We ran r²SCAN on trigonal CdMg₂Cs₃F₉ (P-3m1) and found that its 5p orbital population per Cs atom (occupied states) is 5.9, its centroid of the occupied Cs 5p PDOS (E_VBM = 0) is -3.90 eV, its 4d orbital population per Cd atom (occupied states) is 10, its centroid of the occupied Cd 4d PDOS (E_VBM = 0) is -4.89 eV, its 2p orbital population per F atom (occupied states) is 5.8 and its centroid of the occupied F 2p PDOS (E_VBM = 0) is -1.00 eV.